layered hexagonal (held flat) ZnO with Cd on 25% of the cation sites, clamped to the wurtzite phase's (0001) plane at +2% biaxial strain, one quasi-random Zn36Cd12O48 cell by r2SCAN+rVV10 → volume/cation 23.75 Å³, axial ratio c/a 1.413, in-plane film stress, averaged over the two in-plane directions (tensile > 0) -10.6 GPa
substoichiometric polar Pca2_1 ZrO₂ with uncompensated oxygen vacancies occupying 3.12% of the O sublattice, coherent with the polar phase's (001) plane at +2% biaxial strain, in its own energetically preferred orientation, Zr₃₂O₆₂ simulation cell by r2SCAN+rVV10 → volume/cation 34.64 Å³, in-plane film stress, averaged over the two in-plane directions (tensile > 0) 6.7 GPa
vacancy-compensated, anion-doped Pca2₁ ZrO₂ with C on 1.56% of anion sites and 1.56% of O sites empty, zero stress, Zr₃₂CO₆₂ supercell, homogeneous switching via Pbcm with O atoms crossing the cation planes by r2SCAN+rVV10 → volume per cation at the transition state 33.33 Å³, computed bandgap (at the transition state) 1.98 eV
zinc blende Al0.67Sc0.33N with As on 8.33% of the anion sites, stress-free, one quasi-random Al32Sc16N44As4 cell by r2SCAN+rVV10 → volume/cation 24.70 Å³
Pca2₁ Hf₀.₅Zr₀.₅O₂ with La on 6.25% and Ta on 6.25% of the cation sites, Hf₁₄Zr₁₄La₂Ta₂O₆₄ SQS supercell, one configuration, matched to the polar phase's (001) plane at 0% biaxial strain, own lowest-energy orientation by r2SCAN+rVV10 → volume/cation 34.13 Å³, in-plane film stress, averaged over the two in-plane directions (tensile > 0) 0.1 GPa
polar o-HfO₂ with 6.25% of the cations replaced by Sn, -2% biaxially strained (111) film, disorder represented by a single Hf₃₀Sn₂O₆₄ SQS, concerted polarization flip along the tetragonal pathway by r2SCAN+rVV10 → volume per cation at the transition state 33.21 Å³, computed bandgap (at the transition state) 4.62 eV
(Y, W)-codoped t-HfO₂ (P42/nmc) with dopants on 6.25% and 3.12% of cation sites, respectively, cell and ions relaxed to zero stress, single Hf₂₉Y₂WO₆₄ SQS cell by r2SCAN+rVV10 → volume/cation 33.39 Å³
antipolar Pbca phase of HfO₂ with Y and Mo substituted on 6.25% and 3.12% of the cation sites, respectively, cell and ions relaxed to zero stress, single Hf₂₉Y₂MoO₆₄ SQS cell by r2SCAN+rVV10 → volume/cation 33.13 Å³
wurtzite Al0.75Sc0.25N with P on 4.17% of the anion sites, stress-free, one quasi-random Al36Sc12P2N46 cell, lowest unconstrained path found for polarization reversal in 48 formula units by r2SCAN+rVV10 → volume per cation at the transition state 23.40 Å³, (c/a)_TS 1.555, computed bandgap (at the transition state) 2.88 eV
polar orthorhombic (Pca21) ZrO2 with uncompensated vacancies on 1.56% of the O sites, (001) film at 0% biaxial strain, Zr32O63 cell, lowest unconstrained path found for polarization reversal in 32 formula units by r2SCAN+rVV10 → volume per cation at the transition state 33.83 Å³, computed bandgap (at the transition state) 1.78 eV
polar o-Hf₀.₇₅Zr₀.₂₅O₂ with 6.25% of the cations replaced by Sc and 1.56% of the O sites left vacant as compensation, zero stress, single Hf₂₃Zr₇Sc₂O₆₃ SQS, homogeneous polarization switching via Pbcm, O ions crossing the cation planes by r2SCAN+rVV10 → volume per cation at the transition state 32.61 Å³, computed bandgap (at the transition state) 3.80 eV
polar o-Hf₀.₅Zr₀.₅O₂ with 12.5% of the cations replaced by Gd and 3.12% of the O sites left vacant as compensation, (001)-oriented film at +2% biaxial strain, single Hf₁₄Zr₁₄Gd₄O₆₂ special quasirandom structure, lowest unconstrained polarization-switching path found for 32 formula units by r2SCAN+rVV10 (remark: 4f levels left out) → volume per cation at the transition state 35.35 Å³, computed bandgap (at the transition state) 4.29 eV
polar o-Hf₀.₅Zr₀.₅O₂ with 3.12% of the cations replaced by Sr and 1.56% of the O sites left vacant as compensation, Zr₁₆Hf₁₅SrO₆₃ SQS (one configuration), (001) film strained biaxially by +1%, collective polarization reversal with role reversal of polar and spacer layers by r2SCAN+rVV10 → volume per cation at the transition state 34.62 Å³, computed bandgap (at the transition state) 3.95 eV
Hf₀.₅Zr₀.₅O₂ + 3.12 at.% Be (cation basis), orthorhombic Pbca, antipolar, with 1.56% of O sites empty to balance the dopant charge, Zr₁₆Hf₁₅BeO₆₃ SQS supercell, one configuration, matched to the polar phase's (111) plane at 0% biaxial strain, own lowest-energy orientation by r2SCAN+rVV10 → volume/cation 33.50 Å³, in-plane film stress, averaged over the two in-plane directions (tensile > 0) 1.8 GPa
polar orthorhombic (Pca21) Hf0.5Zr0.5O2 with Lu on 6.25% of the cation sites and compensating vacancies on 1.56% of the O sites, (001) film at -2% biaxial strain, one quasi-random Hf15Zr15Lu2O63 cell, lowest unconstrained path found for polarization reversal in 32 formula units by r2SCAN+rVV10 → volume per cation at the transition state 32.99 Å³, computed bandgap (at the transition state) 3.99 eV
polar o-ZrO₂ with 6.25% of the cations replaced by Ga and 1.56% of the O sites left vacant as compensation, Zr₃₀Ga₂O₆₃ SQS supercell, one configuration, matched to the polar phase's (111) plane at -1% biaxial strain, own lowest-energy orientation by r2SCAN+rVV10 (remark: the best-oriented polar phase is strongly distorted) → volume/cation 33.57 Å³, avg. polar displacement of anions vs. ideal fluorite lattice sites 0.197 Å, in-plane film stress, averaged over the two in-plane directions (tensile > 0) -2.5 GPa
layered hexagonal phase of GaN with an indium cation fraction of 8.33%, constrained to stay flat, +3% biaxial strain relative to the wurtzite phase's (0001) plane, one Ga₄₄In₄N₄₈ SQS cell by r2SCAN+rVV10 → volume/cation 22.75 Å³, axial ratio c/a 1.458, in-plane film stress, averaged over the two in-plane directions (tensile > 0) -4.0 GPa